First-principles data

crystal & method & remark & shortest interatomic distance to Rh at the top of the lowest hopping barrier [Å] & height above the topmost atom of the clean surface at the saddle point of the lowest-barrier hop [Å] & Bader charge in the transition state (TS) of the easiest hop [e] & absolute value of the Hirshfeld-projected spin moment on the adatom, easiest-hop TS [Bohr magnetons] \\
\hline
Cu adatom on Rh(100) & r2SCAN+rVV10 & the program warned about an electronic state & 2.38 & 1.92 & 0.17 & 0.00 \\
single rhodium adatom on one pseudomorphic layer of Rh on Cu(111) & PBEsol & the added element's arrangement is assumed & 2.41 & 1.98 & 0.07 & 0.00 \\
single Mo adatom on Rh(1 ML, pseudomorphic)/Ru(0001) & r2SCAN+rVV10 & the added element's arrangement is assumed & 2.23 & 1.69 & 0.70 & 0.00 \\